{"formula": "Heusler SnMnCo2", "case": "(110) surface", "xc": "r2SCAN", "remark": "on (110), next to Co and Mn", "energy of NH3's fragments side by side in r2SCAN [eV]": -1.07}
{"formula": "AlTc2V3", "sg": "Cmmm", "xc": "r2SCAN", "density [g/cm³]": 7.54, "energy above competing phases [meV/atom]": 85, "cohesive energy [eV/atom]": 5.38, "states at Fermi level [per eV per atom]": 0.84}